Simulation summary

Crystal	System	Functional	Remark	Activation energy including any defect formation (along [-101]) [eV]	Activation energy including any defect formation (along [1-21]) [eV]	Activation energy in the easiest direction minus the bulk's [eV]	Activation energy in the easiest direction minus the bulk's, plus the segregation energy [eV]
cobalt interfacial diffusion at the coincidence-lattice interface of Cu(111) against Si3N4(0001) in its β phase	9:1 heterointerface supercell, azimuthal angle 0°, misfit strain of -0.3% and -0.3% accommodated in Si3N4	RPBE	the same calculation in r2SCAN missed its lab check; an idealized interface	1.99	1.99	0.14	-0.20